Calculations on a Zn atom (bonded to 4 O; to 5 O without the defect; 2.21 Å from the defect) at interstitial H (charge -1; as a hydroxyl; nearest metals Zn at 2.2 Å, Zn at 2.3 Å, In at 2.5 Å, In at 2.6 Å and In at 2.7 Å) in a-InGaZnO4 (cooling rate 270 K/ps) with LAK on r2SCAN geometries (remark: such values missed their lab check; a learned potential made the glass; metals trap two of the electrons, and in HSE06 such forms are almost never as stable as charge +1; includes a lasting rearrangement of the glass) yield a ⁶⁷Zn NMR quadrupolar coupling parameter C_Q of -21.7 MHz.